Computed values

Formula & Symmetry & Theory & Result \\
\hline
Tl3Pb2CrSe6 & C2/m & r²SCAN+rVV10 & cell volume per atom 26.6 Å3/atom \\
Co3O3(PO4) & R3m & r²SCAN+U & n-type DOS effective mass 22 m_0; effective DOS N_c (T = 300 K) 2.5e+21 per cm³; CB1–CB2 separation within the CBM spin channel 0.03 eV; hole mass 6.7 m_0; hole DOS effective mass 6.4 m_0; effective DOS N_v (T = 300 K) 4e+20 per cm³ \\
Fe3Ni12Ru & P4/mmm & DFT-r2SCAN & cell volume per atom 11.1 Å3/atom \\
Ag6GaSb & P4/mmm & DFT-r2SCAN & reflectance at 450 nm 63 %; reflectance at 550 nm 59 %; reflectance at 633 nm 67 %; reflectance at 650 nm 69 % \\
Ce2Ac2O7 & Fd-3m & DFT-r2SCAN & electric field gradient V_zz at Ce 28.6 ×10²¹ V/m²; electric field gradient asymmetry η at the cerium nucleus 0.00; electric field gradient V_zz at Ac -28.6 ×10²¹ V/m²; electric field gradient asymmetry η at the actinium nucleus 0.00 \\
Ba2Ni3Ga5 & Ibam & DFT-r2SCAN & electric field gradient V_zz at Ba -5.47 ×10²¹ V/m²; electric field gradient asymmetry η at the barium nucleus 0.41; magnitude of the Ba quadrupole coupling constant 31.2 MHz; maximum barium nuclear quadrupole resonance (NQR) frequency 16.0 MHz \\
CsGdMo2O8 & P2/c & DFT-r2SCAN & bulk elastic modulus 38 GPa \\
VRu & Pmma & DFT-r2SCAN & average QTAIM charge of V 1.09 e; average QTAIM charge of Ru -1.09 e \\